Calculated properties

Calculations on the intermediate in the aqueous cleavage of the Ti-N bond of TiF3-NH2 (a cluster model of the oxidised surface of a nitride of Ti) by HF2⁻ (3 further explicit waters, etchant at 1 mol/L, a path on which the metal first binds the new group; at this point: with the bond whole and a new group other than water on the metal) with B3LYP-D4/C-PCM yield a Ti-N distance (bond to the leaving group) of 2.235 Å, a Ti-O distance (new bond) of 2.025 Å and an angle between the new bond and the bond to the leaving group of 83 degrees.